With HSE06 hybrid DFT, we obtain for SrLi₂Ni (space group Cmcm) (constrained to the SrLi₂Pd lattice) a calculated bandgap of 0.00 eV.
Calculations on In₃Ga₂BSb₆ (space group P3m1) with rMS-RPBEl yield an atomic volume of 30.8 Å³ per atom.
Calculations on CaCuAsF (space group P4/nmm) (-0.5% uniaxial strain along [100]) with PET-OMat-S (machine-learned potential) yield an atomic volume of 16.6 Å³ per atom.
With vdW-DF-cx, we obtain for Pt₄CuAl₃ (space group P2/m) an atomic volume of 14.2 Å³ per atom.
Calculations on HgMg₃S₄ (space group R3m) with PET-OMat-S (machine-learned potential) yield a bulk modulus K of 53 GPa.
Calculations on calcium indate (CaIn₂O₄) (space group I4/mmm) with SCAN yield a formation energy of -2.08 eV atom⁻¹.
With DFT (PBEsol), we obtain for HfFe₂ (space group Fd3̄m) a calculated bandgap of 0.00 eV.
Calculations on K3Na2AuO2Te (space group P-4m2) (-2% biaxial strain in the (001) plane) with DFT (PBEsol) yield a m_h* (harmonic average over directions) of 1.321 m_0, a strain energy per atom of 4.082 meV atom⁻¹ and a mean in-plane stress σ_∥ (positive = tensile) of -1.198 GPa.